| compound | symmetry | functional | remark | result |
|---|---|---|---|---|
| Ag3HfNaS4 | P-43m, #215 | AM05 | - | mean electronic dielectric constant ε_∞ 5.037; n_∞ (orientational average) 2.244; signed birefringence (n_ε − n_ω) 0.000 |
| GaN5Sc2Y2 | Immm, #71 | DFT-PBEsol | doubtful | mean electronic dielectric constant ε_∞ 11.29; n_∞ (orientational average) 3.360 |